We ran r2SCAN on r2SCAN+rVV10 geometries on a C atom (in C4H10AlO; bonded to 3 H and C; one of 2 alike) of reacted AlMe2(OiPr) (split into C4H10AlClO (with Cl from the slab, with no bond to the surface) and CH3 (on Si)) on Si(100)-(2×1), with one Cl on each dimer atom (coverage 0.85 per nm²) (remark: other products may be lower) and found that its ground-state Bader charge of C is -0.02 e, its C Bader charge (core-hole state, incl. hole charge) is -1.12 e and its core-hole-induced increase in the adsorbate's Bader electron count (overestimates CT) is 0.09.
When a C atom (bonded to 2 H and 2 C; one of 2 alike) of intact adsorbed BuOH on OH-terminated amorphous Al₂O₃ (7.2 OH nm⁻²) (coverage 0.90 per nm²) is calculated with r2SCAN on r2SCAN+rVV10 geometries (remark: one small patch, and a learned potential made the glass; the surface is metastable, as it has a lower form), the ground-state Bader charge of C is 0.08 e, the C Bader charge (core-hole state, incl. hole charge) is -1.05 e, the core-hole-induced increase in the adsorbate's Bader electron count (overestimates CT) is 0.07 and the range of initial-state C 1s core-level shifts among like atoms (max − min) is 0.17 eV.
When a C atom (bonded to H and 3 C; one of 3 alike) of intact adsorbed Al(iBu)3 on α-cristobalite SiO₂ (101) with silanol number α_OH = 4.9 nm⁻² (single silanols) (coverage 0.61 per nm²) is calculated with r2SCAN on r2SCAN+rVV10 geometries, the ground-state Bader charge of C is 0.09 e, the C Bader charge (core-hole state, incl. hole charge) is -1.05 e, the core-hole-induced increase in the adsorbate's Bader electron count (overestimates CT) is 0.06 and the range of initial-state C 1s core-level shifts among like atoms (max − min) is 0.60 eV.
When an excess carbon atom in a-W₂N (in one cell, at the most stable site, with nearby atoms W 2.04, W 2.05, W 2.17, W 2.21, W 2.22, W 2.42 Å away) is calculated with r²SCAN (remark: a learned potential made the glass), the Bader charge on C is -1.50 e, the estimated partial volume per C atom is 4.8 Å³ and the maximum atomic displacement in the host (occurring for W) is 0.27 angstrom.
When a C atom (bonded to O and 2 C, and to Ir of the surface; C-O 1.40 Å, C-C 1.49 to 1.51 Å, C-surface Ir 2.18 Å) of intact adsorbed acetylacetone (enol) on bare Ir(111) slab (coverage 0.98 per nm²) is calculated with r2SCAN on r2SCAN+rVV10 geometries, the ground-state Bader charge of C is 0.50 e, the C Bader charge (core-hole state, incl. hole charge) is -0.51 e and the core-hole-induced increase in the adsorbate's Bader electron count (overestimates CT) is 0.91.
When a C atom (in C5HF6O2; bonded to H and 2 C) of reacted hexafluoroacetylacetone (enol) (split into C5HF6O2 (on Hf) and H (on O)) on clean monoclinic HfO₂(-111) surface (coverage 0.76 per nm²) is calculated with r2SCAN on r2SCAN+rVV10 geometries (remark: other products may be lower), the ground-state Bader charge of C is 0.23 e, the C Bader charge (core-hole state, incl. hole charge) is -1.22 e and the core-hole-induced increase in the adsorbate's Bader electron count (overestimates CT) is 0.17.
We ran r2SCAN (VASP) on substitutional C on the In site at the (111) intrinsic stacking fault in cubic InP (#216) (charge +1) and found that its Q_Bader(C), site nearest the fault plane is -0.9 e, its minimum C–P separation for the site nearest the fault plane is 1.987 angstrom, its distance of the C atom from its nominal position when occupying the site nearest the fault plane is 0.03 angstrom, its Bader charge of C far from the fault is -0.9 e, its minimum C–P distance far from the fault plane is 1.988 angstrom and its distance of the C atom from its ideal site in the bulk-like region far from the fault is 0.01 angstrom.
When a C atom (bonded to H, 2 C and Pt; one of 3 alike) of intact adsorbed Pt(MeCp)Me3 on bare, unpassivated amorphous InGaZnO₄ (coverage 0.86 per nm²) is calculated with r2SCAN on r2SCAN+rVV10 geometries (remark: one small patch, and a learned potential made the glass), the ground-state Bader charge of C is -0.14 e, the C Bader charge (core-hole state, incl. hole charge) is -1.24 e, the core-hole-induced increase in the adsorbate's Bader electron count (overestimates CT) is 0.14 and the range of initial-state C 1s core-level shifts among like atoms (max − min) is 0.35 eV.
When a C atom (bonded to 3 H and C) of intact adsorbed acetic acid on clean CoSi₂(111) surface with Si–Co–Si trilayer termination (coverage 0.91 per nm²) is calculated with r2SCAN on r2SCAN+rVV10 geometries (remark: at best metastable, as a reacted form is lower; the hole is probably overscreened in this small cell; a charge-transfer final state, so the main line may lie higher), the C Bader charge (core-hole state, incl. hole charge) is -1.11 e and the core-hole-induced increase in the adsorbate's Bader electron count (overestimates CT) is 0.61.
When a C atom (bonded to 3 H and C) of intact adsorbed acetic acid on Ru(0001) surface with a 1/4 ML p(2×2) oxygen adlayer in hcp hollow sites (coverage 0.99 per nm²) is calculated with r2SCAN on r2SCAN+rVV10 geometries (remark: the hole is probably overscreened in this small cell), the C Bader charge (core-hole state, incl. hole charge) is -1.11 e and the core-hole-induced increase in the adsorbate's Bader electron count (overestimates CT) is 0.43.
When the carbon-phosphorus pair (Cᵢ–P_Si) in 4H-SiC (#186) (4H polytype, charge -1, on the Si site with 4 C at 1.89 to 1.90 Å) is calculated with r²SCAN, the atoms-in-molecules (AIM) charge of one carbon atom 4.4 Å from the defect's center is -2.74 e and the atoms-in-molecules (AIM) charge of one carbon atom 4.5 Å from the defect's center is -2.75 e.
We ran r2SCAN on r2SCAN+rVV10 geometries on a C atom (bonded to 3 C and Ru; C-C 1.43 to 1.50 Å, C-Ru 2.16 Å) of intact adsorbed (2,4-dimethylpentadienyl)(ethylcyclopentadienyl)ruthenium on bare Mo(110) slab (coverage 0.89 per nm²) (remark: partly dissociated, with a bond stretched by over 18%) and found that its ground-state Bader charge of C is -0.08 e, its C Bader charge (core-hole state, incl. hole charge) is -1.21 e and its core-hole-induced increase in the adsorbate's Bader electron count (overestimates CT) is 0.87.
We ran r2SCAN on r2SCAN+rVV10 geometries on a C atom (in C5MoO5; bonded to O and Mo; one of 2 alike) of reacted Mo(CO)6 (split into C5MoO5 (on Al and Ru) and CO (on Al and Ru)) on bare RuAl(110) (coverage 1.00 per nm²) (remark: other products may be lower) and found that its ground-state Bader charge of C is 0.95 e, its C Bader charge (core-hole state, incl. hole charge) is 0.35 e and its core-hole-induced increase in the adsorbate's Bader electron count (overestimates CT) is 0.93.
We ran r2SCAN on r2SCAN+rVV10 geometries on a C atom (bonded to H and 2 O, and to N of the surface) of intact adsorbed HCOOH on bare cubic TaN(100), distorted (coverage 0.65 per nm²) (remark: the thin slab distorts; the surface is metastable, as it has a lower form; at best metastable, as a reacted form is lower) and found that its ground-state Bader charge of C is 1.32 e, its C Bader charge (core-hole state, incl. hole charge) is 0.21 e and its core-hole-induced increase in the adsorbate's Bader electron count (overestimates CT) is 1.01.
We ran r2SCAN on r2SCAN+rVV10 geometries on a C atom (bonded to 2 H, N and C; one of 4 alike) of gaseous tetrakis(ethylmethylamido)tin (Sn(NEtMe)4) (isolated molecule) and found that its ground-state Bader charge of C is 0.41 e, its C Bader charge (core-hole state, incl. hole charge) is -0.75 e and its range of initial-state C 1s core-level shifts among like atoms (max − min) is 0.16 eV.
We ran r2SCAN on r2SCAN+rVV10 geometries on a C atom (in C4H9O; bonded to 2 H, O and C) of reacted butanal (turned into C4H9O (with H from the slab, on Si)) on Si0.5Ge0.5(100)-(2×1), with one H on each dimer atom (coverage 0.82 per nm²) (remark: one random arrangement of the alloy; other products may be lower) and found that its ground-state Bader charge of C is 0.55 e, its C Bader charge (core-hole state, incl. hole charge) is -0.58 e and its core-hole-induced increase in the adsorbate's Bader electron count (overestimates CT) is 0.17.
When a C atom (bonded to 2 C and 2 Co) of gaseous dicobalt hexacarbonyl tert-butylacetylene (CCTBA) (isolated molecule) is calculated with r2SCAN on r2SCAN+rVV10 geometries, the ground-state Bader charge of C is -0.23 e and the C Bader charge (core-hole state, incl. hole charge) is -1.18 e.
When a C atom (bonded to 3 F and C; C-F 1.32 to 1.41 Å, C-C 1.52 Å) of intact adsorbed hexafluoroacetylacetone (enol) on bare C54-TiSi2(001) (coverage 0.64 per nm²) is calculated with r2SCAN on r2SCAN+rVV10 geometries (remark: the thin slab distorts; the surface is metastable, as it has a lower form), the ground-state Bader charge of C is 1.75 e, the C Bader charge (core-hole state, incl. hole charge) is 0.74 e and the core-hole-induced increase in the adsorbate's Bader electron count (overestimates CT) is 0.69.
We ran r2SCAN on r2SCAN+rVV10 geometries on a C atom (bonded to 2 H and 2 C; one of 2 alike) of gaseous (di-sec-butylamino)silane (SiH3(NsBu2)) (isolated molecule) and found that its ground-state Bader charge of C is 0.06 e, its C Bader charge (core-hole state, incl. hole charge) is -1.04 e and its range of initial-state C 1s core-level shifts among like atoms (max − min) is 0.08 eV.
We ran r2SCAN on r2SCAN+rVV10 geometries on a C atom (bonded to 3 H and N; one of 6 alike) of intact adsorbed HfCp(NMe2)3 on bare Rh(111) slab (coverage 1.01 per nm²) and found that its ground-state Bader charge of C is 0.28 e, its C Bader charge (core-hole state, incl. hole charge) is -0.78 e, its core-hole-induced increase in the adsorbate's Bader electron count (overestimates CT) is 0.60 and its range of initial-state C 1s core-level shifts among like atoms (max − min) is 0.07 eV.
When a C atom (in C2H6In; bonded to 3 H and In; one of 2 alike) of the adsorbed product of the step N-H* + InMe3 → N-InMe2* + CH4 on β-Si3N4(0001) with 6.0 NH2 and 6.0 NH per nm² (coverage 0.67 per nm²) is calculated with r2SCAN on r2SCAN+rVV10 geometries (remark: the product may have lower forms), the ground-state Bader charge of C is -0.37 e, the C Bader charge (core-hole state, incl. hole charge) is -1.18 e, the core-hole-induced increase in the adsorbate's Bader electron count (overestimates CT) is 0.18 and the range of initial-state C 1s core-level shifts among like atoms (max − min) is 0.10 eV.
When a C atom (bonded to N and 3 C) of intact adsorbed tBuNH2 on clean NiAl(110) surface (coverage 1.08 per nm²) is calculated with r2SCAN on r2SCAN+rVV10 geometries, the ground-state Bader charge of C is 0.35 e.
When a C atom (in C8H27MoN4; bonded to 3 H and N; one of 8 alike) of reacted Mo(NMe2)4 (turned into C8H27MoN4 (with H3 from the slab, on O)) on TiN(111), with a full layer of O in the places of the next N, and H on one O in three (coverage 1.08 per nm²) is calculated with r2SCAN on r2SCAN+rVV10 geometries (remark: an idealized termination; other products may be lower; the hole is probably overscreened in this small cell), the C Bader charge (core-hole state, incl. hole charge) is -0.81 e and the core-hole-induced increase in the adsorbate's Bader electron count (overestimates CT) is 0.66.
We ran r2SCAN on r2SCAN+rVV10 geometries on a C atom (in CHO2, which has no bond to the surface; bonded to H and 2 O) of reacted HCOOH (split into CHO2 (with no bond to the surface) and H (on N)) on AlN(0001) with 75% NH₂ and 25% NH₃ on the top-layer Al sites (coverage 1.00 per nm²) (remark: the slab has an unscreened polarization field; other products may be lower) and found that its ground-state Bader charge of C is 1.67 e, its C Bader charge (core-hole state, incl. hole charge) is 0.51 e and its core-hole-induced increase in the adsorbate's Bader electron count (overestimates CT) is 0.15.
When a C atom (bonded to 3 H and C; one of 12 alike) of gaseous tetrakis(tert-butoxo)titanium (Ti(OtBu)4) (isolated molecule) is calculated with r2SCAN on r2SCAN+rVV10 geometries, the ground-state Bader charge of C is 0.03 e, the C Bader charge (core-hole state, incl. hole charge) is -1.09 e and the range of initial-state C 1s core-level shifts among like atoms (max − min) is 0.30 eV.
We ran r2SCAN on r2SCAN+rVV10 geometries on a C atom (bonded to H and 2 C; C-C 1.35 to 1.50 Å) of gaseous 1-ethylcyclopentadiene (EtCpH) (isolated molecule) and found that its ground-state Bader charge of C is 0.02 e and its C Bader charge (core-hole state, incl. hole charge) is -1.17 e.